According to anisotropic Eliashberg theory in r²SCAN, CaRh2P2 (No. 139) (spin-orbit: if heavy) has a superconducting temperature by anisotropic Eliashberg theory in r2SCAN, with any correction for spin-orbit coupling of 3.3 K.
According to anisotropic Eliashberg theory in r²SCAN, Sr2Rh (No. 87) (spin-orbit: if heavy) has a superconducting temperature by anisotropic Eliashberg theory in r2SCAN, with any correction for spin-orbit coupling of 0.0 K.
At the anisotropic Eliashberg theory in r²SCAN level, TiNb2B (No. 63) (spin-orbit: if heavy) shows a superconducting temperature by anisotropic Eliashberg theory in r2SCAN, with any correction for spin-orbit coupling of 11.3 K.
At the anisotropic Eliashberg theory in r²SCAN level, MoTc2Ga (No. 131) (spin-orbit: if heavy) shows a superconducting temperature by anisotropic Eliashberg theory in r2SCAN, with any correction for spin-orbit coupling of 2.5 K.
According to anisotropic Eliashberg theory in r²SCAN, MnP-type palladium monogermanide has a superconducting temperature by anisotropic Eliashberg theory in r2SCAN, with any correction for spin-orbit coupling of 0.0 K.
According to anisotropic Eliashberg theory in r²SCAN, Mg3B5C (No. 189) has a superconducting temperature by anisotropic Eliashberg theory in r2SCAN, with any correction for spin-orbit coupling of 25.1 K.
According to anisotropic Eliashberg theory in r²SCAN, Zn2GaAl2 (No. 139) (spin-orbit: if heavy) has a superconducting temperature by anisotropic Eliashberg theory in r2SCAN, with any correction for spin-orbit coupling of 2.5 K.
At the anisotropic Eliashberg theory in r²SCAN level, TiV2C3 (No. 164) (spin-orbit: if heavy) shows a superconducting temperature by anisotropic Eliashberg theory in r2SCAN, with any correction for spin-orbit coupling of 13.7 K.
At the anisotropic Eliashberg theory in r²SCAN level, YB2C2 (P4/mbm) (spin-orbit: if heavy) shows a superconducting temperature by anisotropic Eliashberg theory in r2SCAN, with any correction for spin-orbit coupling of 2.9 K.
According to anisotropic Eliashberg theory in r²SCAN, ScZr2N2S2 (No. 166) (spin-orbit: if heavy) has a superconducting temperature by anisotropic Eliashberg theory in r2SCAN, with any correction for spin-orbit coupling of 0.4 K.
At the anisotropic Eliashberg theory in r²SCAN level, Sc2Tc3Ni (No. 166) (spin-orbit: if heavy) shows a superconducting temperature by anisotropic Eliashberg theory in r2SCAN, with any correction for spin-orbit coupling of 2.6 K.
According to anisotropic Eliashberg theory in r²SCAN, Nb2MoGa (No. 131) (spin-orbit: if heavy) has a superconducting temperature by anisotropic Eliashberg theory in r2SCAN, with any correction for spin-orbit coupling of 12.7 K.
At the anisotropic Eliashberg theory in r²SCAN level, Ba3Nb4O12 (No. 229) shows a superconducting temperature by anisotropic Eliashberg theory in r2SCAN, with any correction for spin-orbit coupling of 0.0 K.
At the anisotropic Eliashberg theory in r²SCAN level, Ti3Ru2RhSiP2 (No. 38) (spin-orbit: if heavy) shows a superconducting temperature by anisotropic Eliashberg theory in r2SCAN, with any correction for spin-orbit coupling of 4.5 K.
According to anisotropic Eliashberg theory in r²SCAN, BaLa5In2 (No. 123) (spin-orbit: if heavy) has a superconducting temperature by anisotropic Eliashberg theory in r2SCAN, with any correction for spin-orbit coupling of 11.1 K.
According to anisotropic Eliashberg theory in r²SCAN, Mg4B4O (No. 164) (spin-orbit: if heavy) has a superconducting temperature by anisotropic Eliashberg theory in r2SCAN, with any correction for spin-orbit coupling of 38.6 K.